HSE03 run on Y2ScInN4 in C2/m, (010) surface, 6.7 Å film finished: electron affinity = 2.44 eV
DFT-LDA run on ZrO2 in P42/nmc, (100) surface, 9.0 Å film finished: electron affinity = 2.48 eV; vs observed: ZrO2 (phase not stated): electron affinity = 2.5 eV
DFT-LDA run on trigonal WSSe in P-3m1, 2D sheet, 1-layer (remark: doubtful) finished: electron affinity = 3.99 eV
DFT (PBEsol) run on GaAl2As3 in P3m1, (11-20) surface, 6.0 Å film finished: electron affinity = 5.06 eV
PW91 run on orthorhombic tantalum pentoxide in Cmmm, (010) facet, slab thickness = 19.5 Å finished: electron affinity = 4.71 eV; vs observed: Ta2O5 (phase not stated): electron affinity = 3.2 eV
DFT (PBEsol) run on Bi2InSbTe6, neutral Te vacancy (site 5 of 6) in a sheet, 20-atom cell (remark: doubtful) finished: electron affinity = 4.65 eV
PBE+D3 run on rhombohedral InAlS3 in R-3, (10-10) facet, slab thickness = 5.5 Å finished: electron affinity = 4.67 eV
HSE06@PBE run on trigonal calcium zirconate in P3m1, (11-20) facet, slab thickness = 7.1 Å finished: electron affinity = 0.89 eV
DFT (PBE) run on rhombohedral Ga2SeS in R3m, 2D sheet, 1-layer (remark: doubtful) finished: electron affinity = 3.40 eV
DFT (PBEsol) run on ScAlO3 in R3c, (11-20) surface, 10.1 Å film finished: electron affinity = 2.80 eV
DFT (PBE) run on orthorhombic Sn2SiGe3 in Imm2, (100) facet, 4.2-Å-thick slab passivated with hydrogen finished: electron affinity = 3.66 eV
DFT (PBEsol) run on orthorhombic MgZnO2 in Pmc2_1, (010) facet, slab thickness = 11.2 Å finished: electron affinity = 3.44 eV